Computed values

process H3PO4 + GeF3(OSiH3) → P(O)(OH)2(OGeF3) + SiH3(OH) in the aqueous phase, solutes in molecular (undissociated) form, 1 M in pure water, implicit solvation only | ωB97M-V/C-PCM//B3LYP-D4 (remark: checked against only a few measurements) | ΔG at 25 °C 22.7 kJ/mol
process HCl + Si(OH)2(GeH3)2 → SiCl(OH)2(GeH3) + GeH4 in the aqueous phase, solutes in molecular (undissociated) form, 1 M in pure water, implicit solvation only | LC-ωPBE-D3(BJ)/SMD//B3LYP-D4 (remark: checked against only a few measurements) | ΔG at 25 °C -97.6 kJ/mol
process CH3C(O)OOH + GeH2(GeH3)2 → CH3COOH + GeH2(GeH3)(OGeH3) in the aqueous phase, solutes in molecular (undissociated) form, 1 M in pure water, implicit solvation only | ωB97M-V/SMD//B3LYP-D4 (remark: checked against only a few measurements) | ΔG at 25 °C -344.9 kJ/mol | reaction electronic energy -349.1 kJ/mol
reaction SiF2(NH2)(NHSiH3) + H3PO4 → SiH3(NH2) + SiF2(NH2)(OP(O)(OH)2) in water, solutes in molecular (undissociated) form, 1 M in pure water, implicit solvation only | PBE0-D3(BJ)/SMD//B3LYP-D4 (remark: checked against only a few measurements) | ΔG at 25 °C -17.1 kJ/mol
process CH3C(O)OOH + GeF3(GeH3) → CH3COOH + GeF3(OGeH3) in the aqueous phase, solutes in molecular (undissociated) form, 1 M in pure water, implicit solvation only | DLPNO-CCSD(T)/CBS//B3LYP-D4 plus ωB97M-V/SMD solvation (remark: checked against only a few measurements) | ΔG at 25 °C -341.5 kJ/mol
the aqueous reaction CH3C(O)OOH + Si(CH3)(OSiH3)3 → CH3COOH + Si(OCH3)(OSiH3)3, undissociated molecules at 1 mol/L in pure water, no explicit solvent | PBE0-D3(BJ)/SMD//B3LYP-D4 (remark: checked against only a few measurements) | ΔG at 25 °C -316.7 kJ/mol
the aqueous reaction H2O + Zr(OH)3(OZr(OH)3) → Zr(OH)4 + Zr(OH)4, undissociated molecules at 1 mol/L in pure water, no explicit solvent | ωB97M-V/SMD//B3LYP-D4 (remark: checked against only a few measurements) | ΔG at 25 °C 3.5 kJ/mol | reaction electronic energy 39.0 kJ/mol
process Si(OH)2(OSiH3)(CH2CH2CH3) + HF → SiF(OH)2(CH2CH2CH3) + SiH3(OH) in the aqueous phase, solutes in molecular (undissociated) form, 1 M in pure water, implicit solvation only | PBE0-D3(BJ)/SMD//B3LYP-D4 (remark: checked against only a few measurements; the continuum hydrates HF too weakly) | ΔG at 25 °C -30.7 kJ/mol
the aqueous reaction H2O2 + InCl2(NH2)(H2O) → InCl2(ONH2)(H2O) + H2O, undissociated molecules at 1 mol/L in pure water, no explicit solvent | DLPNO-CCSD(T)/CBS//B3LYP-D4 plus ωB97M-V/SMD solvation (remark: checked against only a few measurements) | ΔG at 25 °C -70.6 kJ/mol
process HF + SiHF2(OH) → SiF3(OH) + H2 in the aqueous phase, solutes in molecular (undissociated) form, 1 M in pure water, implicit solvation only | ωB97M-V/SMD//B3LYP-D4 (remark: checked against only a few measurements; the continuum hydrates HF too weakly) | ΔG at 25 °C -105.9 kJ/mol | reaction electronic energy -101.8 kJ/mol
the aqueous reaction HF + Hf(OH)3(NH2) → NH3 + HfF(OH)3, undissociated molecules at 1 mol/L in pure water, no explicit solvent | ωB97M-V/SMD//B3LYP-D4 (remark: checked against only a few measurements; the continuum hydrates HF too weakly) | ΔG at 25 °C -135.7 kJ/mol | reaction electronic energy -121.4 kJ/mol
reaction H2O + Zn(OH)(OIn(OH)2(H2O))(H2O)2 → In(OH)3(H2O) + Zn(OH)2(H2O)2 in water, solutes in molecular (undissociated) form, 1 M in pure water, implicit solvation only | r²SCAN-D4/SMD//B3LYP-D4 (remark: checked against only a few measurements) | ΔG at 25 °C 64.8 kJ/mol
process CH3C(O)OOH + Si(OH)3(CH3) → CH3COOH + Si(OH)3(OCH3) in the aqueous phase, solutes in molecular (undissociated) form, 1 M in pure water, implicit solvation only | DLPNO-CCSD(T)/CBS//B3LYP-D4 plus ωB97M-V/SMD solvation (remark: checked against only a few measurements) | ΔG at 25 °C -336.8 kJ/mol
aqueous reaction H2O + H8O12Si4 (SMILES O[Si]1(O)O[Si](O)(O)O[Si](O)(O)O[Si](O)(O)O1) → Si(OH)3(OSi(OH)2(OSi(OH)2(OSi(OH)3))), solutes in molecular (undissociated) form, 1 M in pure water, implicit solvation only | ωB97M-V/C-PCM//B3LYP-D4 (remark: checked against only a few measurements) | ΔG at 25 °C 16.5 kJ/mol
reaction H3PO4 + Si(OH)(OSiH3)2(NHSiH3) → SiH3(NH2) + Si(OH)(OSiH3)2(OP(O)(OH)2) in water, solutes in molecular (undissociated) form, 1 M in pure water, implicit solvation only | ωB97M-V/C-PCM//B3LYP-D4 (remark: checked against only a few measurements) | ΔG at 25 °C -32.8 kJ/mol
reaction HF + Ga(OH)2(OGaF2(H2O))(H2O) → GaF3(H2O) + Ga(OH)3(H2O) in water, solutes in molecular (undissociated) form, 1 M in pure water, implicit solvation only | PBE0-D3(BJ)/SMD//B3LYP-D4 (remark: checked against only a few measurements; the continuum hydrates HF too weakly) | ΔG at 25 °C 10.3 kJ/mol